{"compound": "gamma2-Mn₅Al₈", "space_group": "R3m", "method": "r2SCAN", "enthalpy of formation [eV per atom]": -0.2, "experimental value": "formation enthalpy -40.8 kcal/mol, or -0.136 eV/atom (298 K)"}
{"compound": "BiCu₃Se₄(112)", "space_group": "I-42m", "method": "r2SCAN", "E_surf [J/m^2]": 0.3}
{"compound": "Ti₅Sb₃", "space_group": "Pnma", "method": "r²SCAN+rVV10, with faces that a learned potential relaxed and DFT didn't", "E_form of a 5 nm particle from MLFF-relaxed slabs not re-relaxed in DFT [eV per atom]": -0.370}
{"compound": "Co12Al36Br", "space_group": "Cm", "system": "no spin", "method": "r2SCAN", "ρ [g/cc]": 4.18, "cohesion energy [eV per atom]": 4.13, "density of states at the Fermi energy [per eV per atom]": 0.232}
{"compound": "PdRh₂Se₄", "space_group": "Fd-3m", "method": "r²SCAN+rVV10", "modulus of rigidity (G) [GPa]": 23, "Young modulus [GPa]": 64}
{"compound": "CeOsPN", "space_group": "P4/nmm", "method": "r2SCAN", "bulk modulus B_0 [GPa]": 118}
{"compound": "SrMg₅Al₂(121)", "space_group": "Immm", "method": "r2SCAN", "work function φ [eV]": 3.7}
{"compound": "AlSb₂Se₂Cl₄", "space_group": "P-1", "method": "r²SCAN+rVV10", "total magnetic moment per atom [μB/atom]": 0.0}
{"compound": "Mg2TeSe", "space_group": "R3m", "method": "the study of doping limits (r²SCAN+rVV10, against HSE06's band edges)", "n-type dopability limit below the conduction-band minimum (CBM) [eV]": -0.60, "p-type pinning level E_pin − E_VBM [eV]": 0.13}
{"compound": "Ti₄GeC₃ MAX phase(10-12)", "method": "r2SCAN", "work function φ [eV]": 3.5}
{"compound": "CuSbTe", "space_group": "C2/m", "method": "optB86b-vdW", "enthalpy of formation [eV per atom]": 0.1}
{"compound": "příbramite (copper antimony diselenide)", "space_group": "Pnma", "method": "r²SCAN+rVV10", "V/N [A^3/atom]": 24}
{"compound": "V6GeSi", "space_group": "Pm-3", "method": "derived from PBEsol, and from the RPA on the lowest face (on RPBE's orbitals, with PBEsol's relaxation)", "Gb/γ_s with b the interatomic spacing and γ_s from the RPA": 5.55}
{"compound": "Sc₅N₄", "space_group": "R-3m", "method": "r2SCAN", "Wulff shape elongation": 1, "degree of flatness of the equilibrium particle shape": 1.05, "weighted surface energy of the Wulff shape [J/m^2]": 1.366, "energy of formation of a 5 nm nanocrystal [eV per atom]": -1.782}
{"compound": "V₄CrRu(010)", "space_group": "Cmmm", "method": "learned potential, on a structure that it relaxed and DFT didn't", "ML-potential ΔE_ads(CO) on the ML-relaxed, not DFT-relaxed, structure [eV]": -3.48}
{"compound": "MgIrO₄(11-1)", "space_group": "P2/c", "method": "r2SCAN", "E_surf [J/m^2]": 1.0}